Calculations on Nb2WHfO8 (Cmmm) (with the lattice vectors of Nb2WTiO8) with DFT (r2SCAN) yield a mean nearest-neighbor separation of 1.969 Å and an average Hf-site bond length (6 nearest neighbors) of 2.086 Å.

With DFT-PBEsol, we obtain for T′-La4Ni3O8 (at 4 GPa) a DOS within ~0.4 eV of EF of 0.310 states/eV per atom.

With DFT (r2SCAN), we obtain for HfGa2 (Cmcm) (remark: doubtful) a DOS within ~0.2 eV of EF of 0.471 states/eV per atom.

With HSE12s, we obtain for NiAs-type ScTe (P63/mmc) a calculated E_gap of 0.00 eV.

Calculations on ordered Sr0.5Ca0.5Mg2Al2N4 (P1) with hybrid DFT (HSE06) yield a calculated smallest direct gap of 3.626 eV.

With rVV10, we obtain for C17H10N5O8Se4 (P-1) (remark: doubtful) a direction-averaged hole mass mh (harmonic mean) of 2.398 m₀.

Calculations on Ta3Cu4 (I4/mmm) with DFT (r2SCAN) yield a crystallographic density Dx of 13.13 g/cm³, a mean nearest-neighbor separation of 2.599 Å, a length of lattice vector a of 2.789 Å, a length of lattice vector c of 25.91 Å and a d_avg (Ta site to first-shell neighbours) of 2.915 Å.

With DFT-PBEsol, we obtain for ScSb (P213) a modulus of rigidity (Hill average) of 39.47 GPa, a Young's modulus (Voigt–Reuss–Hill average) of 101.0 GPa, a C11 of 149.8 GPa, a C12 of 39.42 GPa, a C44 of 31.46 GPa and a Poisson's ratio (Voigt–Reuss–Hill average) of 0.279.

Calculations on Cs2RbCoO6 (Fm-3m) with DFT-PBEsol yield a largest on-site spin moment of 1.590 Bohr magnetons.

Calculations on Sn2TiS2Se4 (P3m1) with MACE-MPA-0 (machine-learned potential) (remark: doubtful: it includes the strain energy of another functional's geometry) yield a formation energy from the elements of -0.57 eV atom⁻¹.

Calculations on MgSnO3 (Cmcm) with EV93 (remark: doubtful) yield a direction-averaged hole mass mh (harmonic mean) of 2.240 m₀.

With DFT (r2SCAN), we obtain for Ga2Si2Se7 (C2/m) (remark: doubtful: the gap is so narrow that the bands may be inverted) an electron effective mass m* of 0.50 m₀.

With MACE-MPA-0 (machine-learned potential), we obtain for In6NPAs4 (Pm) a ΘD (elastic) of 233.3 K.

Calculations on AuAlTi2O6 (P4/mmm) (at 6 GPa) with DFT-PBEsol yield an atomic volume of 10.6 Å3/atom.

Calculations on AlB4N5 (I-4) (uniaxial strain ∥ [001]: -3%) with hybrid DFT (HSE06) yield an atomic volume of 6.5 Å3/atom.

With SevenNet-0 (machine-learned potential), we obtain for V3NbFe2 (P4/mmm) (remark: doubtful: it relaxed to a cell whose proportions differ from the given one's by over 8%) a B0 of 184 GPa.

Calculations on NiSbO4 (I41md) with DFT-PBEsol yield an atomic volume of 10.5 Å3/atom.

With DFT (r2SCAN), we obtain for BaPt3B (P4mm) a C33 of 192.2 GPa, a C44 of 41.79 GPa, a Poisson's ratio (Voigt–Reuss–Hill average) of 0.357, a speed of sound (longitudinal, polycrystalline) of 3.783 km/s, an aggregate shear-wave velocity VS of 1.786 km/s and a ΘD (elastic) of 230.2 K.

Calculations on Ba3RhC3N3 (P63/m) (at 2 GPa) with DFT (r2SCAN) yield a volume change of -3.443 %.

With PET-MAD-S 1.6 (machine-learned potential), we obtain for In5BSb6 (C222) a min. optical phonon freq. at Γ (imag. as negative) of 40.52 cm-1.

With MACE-MPA-0 (machine-learned potential), we obtain for ScZr8 (P6/mmm) a min. optical phonon freq. at Γ (imag. as negative) of 70.57 cm-1.

With SCAN, we obtain for W2CrMn (Fm-3m) a formation energy from the elements of 0.12 eV atom⁻¹.

With DFT (r2SCAN), we obtain for Cs2NbI6 (Fm-3m) (+1.2% biaxial strain in the (110) plane) an atomic volume of 44.7 Å3/atom.

Calculations on LaAg3O4 (Pm-3n) with HSEsol yield a DOS within ~0.4 eV of EF of 0.271 states/eV per atom.